Simulation summary

Formula  System  Functional  Remark  Result
Ni_6 adsorbed on F-covered α-cristobalite SiO₂(101) (4.9 F/nm²)  lowest-lying isomer found, unreacted with the support  PBEsol  the same calculation in r2SCAN+rVV10 missed its lab check; an atom lies within the surface; includes the cost of raising sunken adatoms to the surface; rests on an intact structure that is metastable against reacting with the surface  binding energy per atom relative to isolated adatoms (positive = bound) 1.44 eV
a 3-atom Mo cluster on monolayer 1T-SnS2  lowest form found, unreacted with the surface  rev-vdW-DF2  the same calculation in r2SCAN+rVV10 missed its lab check; a much lower form may have been missed; rests on an intact structure that is metastable against reacting with the surface; the flat form isn't level  binding energy per atom relative to isolated adatoms (positive = bound) -0.29 eV; excess energy per atom relative to the bulk metal 2.16 eV; per-atom atomisation energy of the adsorbed cluster into gas-phase atoms, leaving the clean slab 4.60 eV
m-HfO₂(1̄11)-supported Cu_6 cluster (bare support)  lowest-lying isomer found, unreacted with the support  rev-vdW-DF2  the same calculation in r2SCAN+rVV10 missed its lab check  binding energy per atom relative to isolated adatoms (positive = bound) 1.24 eV; E_(N−1) + E1 − EN (adsorbed clusters and isolated adatom) 1.88 eV; excess energy per atom relative to the bulk metal 1.09 eV; per-atom atomisation energy of the adsorbed cluster into gas-phase atoms, leaving the clean slab 2.51 eV; energy cost of dividing into two surface-bound clusters with 4 and 2 atoms 1.39 eV; energy cost of dividing into two surface-bound clusters with 3 and 3 atoms 2.29 eV
cluster of 3 Al atoms on graphene  lowest-lying isomer found, unreacted with the support  r2SCAN+rVV10  this method missed its lab check  binding energy per atom relative to isolated adatoms (positive = bound) 0.51 eV; E_(N−1) + E1 − EN (adsorbed clusters and isolated adatom) 1.30 eV; excess energy per atom relative to the bulk metal 2.22 eV; per-atom atomisation energy of the adsorbed cluster into gas-phase atoms, leaving the clean slab 1.52 eV
Ni4 cluster on Ti(0001)  lowest-lying isomer found, unreacted with the support  RPBE  the same calculation in r2SCAN+rVV10 missed its lab check; the slab's magnetism may be an artefact; a cluster changed between flat and heaped in this method  binding energy per atom relative to isolated adatoms (positive = bound) 0.15 eV; E_(N−1) + E1 − EN (adsorbed clusters and isolated adatom) 0.24 eV; excess energy per atom relative to the bulk metal -0.40 eV; per-atom atomisation energy of the adsorbed cluster into gas-phase atoms, leaving the clean slab 4.53 eV; energy cost of dividing into two surface-bound clusters with 2 and 2 atoms 0.34 eV
supported Rh_2 cluster on hydroxylated α-Al₂O₃(0001) at a bridging-OH density of 15.3 nm⁻²  lowest-lying isomer found, unreacted with the support  HSE06+D3(BJ)//r2SCAN+rVV10  the same calculation in r2SCAN+rVV10 missed its lab check  binding energy per atom relative to isolated adatoms (positive = bound) 0.63 eV; E_(N−1) + E1 − EN (adsorbed clusters and isolated adatom) 1.25 eV; per-atom atomisation energy of the adsorbed cluster into gas-phase atoms, leaving the clean slab 1.68 eV
a 6-atom Cu cluster on monolayer MoSe2  lowest form found, unreacted with the surface  HSE06+D3(BJ)//r2SCAN+rVV10  the same calculation in r2SCAN+rVV10 missed its lab check  binding energy per atom relative to isolated adatoms (positive = bound) 0.90 eV; per-atom atomisation energy of the adsorbed cluster into gas-phase atoms, leaving the clean slab 2.28 eV; energy cost of dividing into two surface-bound clusters with 4 and 2 atoms 2.30 eV
a 2-atom Ta cluster on bare InP(110)  lowest form found, including any reaction with the surface  PBEsol  the same calculation in r2SCAN+rVV10 missed its lab check; an atom lies within the surface; it reacts with the surface, and a lower structure may well be missing  binding energy per atom relative to isolated adatoms (positive = bound) 1.05 eV; excess energy per atom relative to the bulk metal 1.45 eV; per-atom atomisation energy of the adsorbed cluster into gas-phase atoms, leaving the clean slab 7.48 eV
Ta6 cluster on Cu(100)  lowest-lying isomer found, unreacted with the support  RPBE  the same calculation in r2SCAN+rVV10 missed its lab check; a larger cell may hold a lower, longer shape; rests on an intact structure that is metastable against reacting with the surface  binding energy per atom relative to isolated adatoms (positive = bound) 1.98 eV; E_(N−1) + E1 − EN (adsorbed clusters and isolated adatom) 1.98 eV; excess energy per atom relative to the bulk metal 1.68 eV; per-atom atomisation energy of the adsorbed cluster into gas-phase atoms, leaving the clean slab 5.79 eV; energy cost of dividing into two surface-bound clusters with 4 and 2 atoms 2.14 eV; energy cost of dividing into two surface-bound clusters with 3 and 3 atoms 2.41 eV
6-atom Ta cluster on bare β-Mo₂N(001)  lowest-lying isomer found, unreacted with the support  PBEsol  the same calculation in r2SCAN+rVV10 missed its lab check; a larger cell may hold a lower, longer shape; rests on an intact structure that is metastable against reacting with the surface  binding energy per atom relative to isolated adatoms (positive = bound) 0.80 eV; E_(N−1) + E1 − EN (adsorbed clusters and isolated adatom) 1.19 eV; excess energy per atom relative to the bulk metal 1.06 eV; per-atom atomisation energy of the adsorbed cluster into gas-phase atoms, leaving the clean slab 7.87 eV; energy cost of dividing into two surface-bound clusters with 4 and 2 atoms 1.65 eV; energy cost of dividing into two surface-bound clusters with 3 and 3 atoms 2.41 eV
2-atom Pt cluster on the bare, p(2×2)-reconstructed Ge(100) surface with buckled dimers  lowest-energy configuration found, surface reaction allowed  PBEsol  the same calculation in r2SCAN+rVV10 missed its lab check; an atom lies within the surface; may include a change of the surface itself; it reacts with the surface, and a lower structure may well be missing  binding energy per atom relative to isolated adatoms (positive = bound) 0.49 eV
a 2-atom Au cluster on θ-TaN(0001), with a full layer of NH in the places of the next N  lowest form found, unreacted with the surface  PBEsol  the same calculation in r2SCAN+rVV10 missed its lab check; an idealized termination  binding energy per atom relative to isolated adatoms (positive = bound) 0.56 eV; E_(N−1) + E1 − EN (adsorbed clusters and isolated adatom) 1.12 eV; excess energy per atom relative to the bulk metal 1.81 eV; per-atom atomisation energy of the adsorbed cluster into gas-phase atoms, leaving the clean slab 1.92 eV
a 3-atom Mo cluster on Si(100)-(2×1), with one OH and one H on each dimer, and every OH on the same side of the row  lowest form found, including any reaction with the surface  rev-vdW-DF2  the same calculation in r2SCAN+rVV10 missed its lab check; an atom lies within the surface; includes the cost of raising sunken adatoms to the surface; it reacts with the surface, and a lower structure may well be missing  binding energy per atom relative to isolated adatoms (positive = bound) 1.21 eV
a 3-atom Ir cluster on bare RuO2(110)  lowest form found, unreacted with the surface  r2SCAN+rVV10  this method missed its lab check; rests on an intact structure that is metastable against reacting with the surface; the slab's magnetism may be an artefact  binding energy per atom relative to isolated adatoms (positive = bound) 1.18 eV; E_(N−1) + E1 − EN (adsorbed clusters and isolated adatom) 2.04 eV
Mo_n cluster (n = 3) on Si₀.₅Ge₀.₅(100)-(2×1) precovered with one H per dimerized surface atom  lowest-energy configuration found, surface reaction allowed  PBEsol  the same calculation in r2SCAN+rVV10 missed its lab check; an atom lies within the surface; includes the cost of raising sunken adatoms to the surface; it reacts with the surface, and a lower structure may well be missing  binding energy per atom relative to isolated adatoms (positive = bound) 1.49 eV
Mo_3 on TiN(111):NH, with NH in all sites of the next N layer  lowest-lying isomer found, unreacted with the support  r2SCAN+rVV10  this method missed its lab check; rests on an intact structure that is metastable against reacting with the surface; an idealized termination  binding energy per atom relative to isolated adatoms (positive = bound) 0.55 eV; E_(N−1) + E1 − EN (adsorbed clusters and isolated adatom) 1.31 eV; excess energy per atom relative to the bulk metal 2.86 eV; per-atom atomisation energy of the adsorbed cluster into gas-phase atoms, leaving the clean slab 3.13 eV
Sn_4 on clean AlN(101̄0)  lowest-lying isomer found, unreacted with the support  HSE06+D3(BJ)//r2SCAN+rVV10  the same calculation in r2SCAN+rVV10 missed its lab check; the program warned about an electronic state  binding energy per atom relative to isolated adatoms (positive = bound) 0.66 eV; per-atom atomisation energy of the adsorbed cluster into gas-phase atoms, leaving the clean slab 3.58 eV; energy cost of dividing into two surface-bound clusters with 2 and 2 atoms 1.35 eV
Ru_3 on clean rutile TiO₂(110)  lowest-lying isomer found, unreacted with the support  rev-vdW-DF2  the same calculation in r2SCAN+rVV10 missed its lab check; depends on the slab's thickness  binding energy per atom relative to isolated adatoms (positive = bound) 1.45 eV; E_(N−1) + E1 − EN (adsorbed clusters and isolated adatom) 1.75 eV; excess energy per atom relative to the bulk metal 2.95 eV; per-atom atomisation energy of the adsorbed cluster into gas-phase atoms, leaving the clean slab 4.21 eV
a 4-atom Ni cluster on monolayer MoS2  lowest form found, unreacted with the surface  PBEsol  the same calculation in r2SCAN+rVV10 missed its lab check  binding energy per atom relative to isolated adatoms (positive = bound) 0.11 eV; E_(N−1) + E1 − EN (adsorbed clusters and isolated adatom) 0.15 eV; excess energy per atom relative to the bulk metal 1.30 eV; per-atom atomisation energy of the adsorbed cluster into gas-phase atoms, leaving the clean slab 4.15 eV; energy cost of dividing into two surface-bound clusters with 2 and 2 atoms 0.30 eV
a 2-atom W cluster on Mo(110)  lowest form found, unreacted with the surface  PBEsol  the same calculation in r2SCAN+rVV10 missed its lab check  binding energy per atom relative to isolated adatoms (positive = bound) 0.28 eV; E_(N−1) + E1 − EN (adsorbed clusters and isolated adatom) 0.57 eV; excess energy per atom relative to the bulk metal 1.52 eV; per-atom atomisation energy of the adsorbed cluster into gas-phase atoms, leaving the clean slab 7.62 eV
a 4-atom Ag cluster on 4H-SiC(0001), with one H on each top Si atom  lowest form found, unreacted with the surface  r2SCAN+rVV10  this method missed its lab check  binding energy per atom relative to isolated adatoms (positive = bound) 1.13 eV; E_(N−1) + E1 − EN (adsorbed clusters and isolated adatom) 1.82 eV; excess energy per atom relative to the bulk metal 1.67 eV; per-atom atomisation energy of the adsorbed cluster into gas-phase atoms, leaving the clean slab 1.50 eV; energy cost of dividing into two surface-bound clusters with 2 and 2 atoms 1.18 eV
5-atom Ir nanocluster on the clean (101̄0) face of wurtzite-type ZnO  lowest-lying isomer found, unreacted with the support  PBEsol  the same calculation in r2SCAN+rVV10 missed its lab check; a larger cell may hold a lower, longer shape; rests on an intact structure that is metastable against reacting with the surface; the flat form isn't level  binding energy per atom relative to isolated adatoms (positive = bound) 2.62 eV; E_(N−1) + E1 − EN (adsorbed clusters and isolated adatom) 3.54 eV; excess energy per atom relative to the bulk metal 2.69 eV; per-atom atomisation energy of the adsorbed cluster into gas-phase atoms, leaving the clean slab 5.69 eV
a 2-atom Au cluster on Ag(111)  lowest form found, unreacted with the surface  PBEsol  the same calculation in r2SCAN+rVV10 missed its lab check  binding energy per atom relative to isolated adatoms (positive = bound) 0.08 eV; E_(N−1) + E1 − EN (adsorbed clusters and isolated adatom) 0.16 eV; excess energy per atom relative to the bulk metal 0.67 eV; per-atom atomisation energy of the adsorbed cluster into gas-phase atoms, leaving the clean slab 3.07 eV
Ti_2 cluster adsorbed on bare tetragonal W₂N(001) adopting the β-Mo₂N structure  lowest-lying isomer found, unreacted with the support  r2SCAN+rVV10  this method missed its lab check; rests on an intact structure that is metastable against reacting with the surface; the slab's magnetism may be an artefact; the surface is metastable, as it has a lower form  binding energy per atom relative to isolated adatoms (positive = bound) 0.08 eV; E_(N−1) + E1 − EN (adsorbed clusters and isolated adatom) 0.17 eV; excess energy per atom relative to the bulk metal 0.05 eV; per-atom atomisation energy of the adsorbed cluster into gas-phase atoms, leaving the clean slab 4.83 eV
2-atom Au cluster on bare NiSi(010), in the setting Pnma, whose b is the shortest axis  lowest-energy configuration found, surface reaction allowed  RPBE  the same calculation in r2SCAN+rVV10 missed its lab check; may include a change of the surface itself; it reacts with the surface, and a lower structure may well be missing; the thin slab distorts; the surface is metastable, as it has a lower form  binding energy per atom relative to isolated adatoms (positive = bound) -0.03 eV; excess energy per atom relative to the bulk metal -0.52 eV; per-atom atomisation energy of the adsorbed cluster into gas-phase atoms, leaving the clean slab 2.97 eV
Mo5 cluster on Co(0001)  lowest-lying isomer found, unreacted with the support  r2SCAN+rVV10  this method missed its lab check; rests on an intact structure that is metastable against reacting with the surface  binding energy per atom relative to isolated adatoms (positive = bound) 1.07 eV; E_(N−1) + E1 − EN (adsorbed clusters and isolated adatom) 0.87 eV; excess energy per atom relative to the bulk metal 1.53 eV; per-atom atomisation energy of the adsorbed cluster into gas-phase atoms, leaving the clean slab 4.45 eV; energy cost of dividing into two surface-bound clusters with 3 and 2 atoms 1.17 eV
Sn_4 on clean MgO(100)  lowest-lying isomer found, unreacted with the support  HSE06+D3(BJ)//r2SCAN+rVV10  the same calculation in r2SCAN+rVV10 missed its lab check; the program warned about an electronic state; the flat form isn't level  binding energy per atom relative to isolated adatoms (positive = bound) 1.30 eV
Ta6 cluster on Al(111)  lowest-lying isomer found, unreacted with the support  r2SCAN+rVV10  this method missed its lab check; a larger cell may hold a lower, longer shape; rests on an intact structure that is metastable against reacting with the surface  binding energy per atom relative to isolated adatoms (positive = bound) 2.07 eV; E_(N−1) + E1 − EN (adsorbed clusters and isolated adatom) 2.49 eV; excess energy per atom relative to the bulk metal 1.94 eV; per-atom atomisation energy of the adsorbed cluster into gas-phase atoms, leaving the clean slab 6.37 eV; energy cost of dividing into two surface-bound clusters with 3 and 3 atoms 1.49 eV
Re5 cluster on W(110)  lowest-lying isomer found, unreacted with the support  RPBE  the same calculation in r2SCAN+rVV10 missed its lab check  binding energy per atom relative to isolated adatoms (positive = bound) 0.11 eV; E_(N−1) + E1 − EN (adsorbed clusters and isolated adatom) 0.24 eV; excess energy per atom relative to the bulk metal 0.68 eV; per-atom atomisation energy of the adsorbed cluster into gas-phase atoms, leaving the clean slab 6.36 eV; energy cost of dividing into two surface-bound clusters with 3 and 2 atoms 0.67 eV
Pt_6 on Ru(0001)-(2×2)-O (0.25 ML, hcp sites)  lowest-lying isomer found, unreacted with the support  r2SCAN+rVV10  this method missed its lab check; a larger cell may hold a lower, longer shape; rests on an intact structure that is metastable against reacting with the surface; the program warned about an electronic state; the slab's magnetism may be an artefact  binding energy per atom relative to isolated adatoms (positive = bound) 0.43 eV; E_(N−1) + E1 − EN (adsorbed clusters and isolated adatom) 0.59 eV; excess energy per atom relative to the bulk metal 0.78 eV; per-atom atomisation energy of the adsorbed cluster into gas-phase atoms, leaving the clean slab 5.33 eV; energy cost of dividing into two surface-bound clusters with 4 and 2 atoms 0.87 eV; energy cost of dividing into two surface-bound clusters with 3 and 3 atoms 0.65 eV
a 2-atom Ir cluster on monolayer h-BN  lowest form found, unreacted with the surface  r2SCAN+rVV10  this method missed its lab check  binding energy per atom relative to isolated adatoms (positive = bound) 1.60 eV; E_(N−1) + E1 − EN (adsorbed clusters and isolated adatom) 3.21 eV; excess energy per atom relative to the bulk metal 4.91 eV; per-atom atomisation energy of the adsorbed cluster into gas-phase atoms, leaving the clean slab 2.66 eV
Ru4 cluster on Rh(111)  lowest-lying isomer found, unreacted with the support  r2SCAN+rVV10  this method missed its lab check; the slab's magnetism may be an artefact  binding energy per atom relative to isolated adatoms (positive = bound) 0.70 eV; E_(N−1) + E1 − EN (adsorbed clusters and isolated adatom) 1.25 eV; excess energy per atom relative to the bulk metal 1.38 eV; per-atom atomisation energy of the adsorbed cluster into gas-phase atoms, leaving the clean slab 5.29 eV; energy cost of dividing into two surface-bound clusters with 2 and 2 atoms 1.74 eV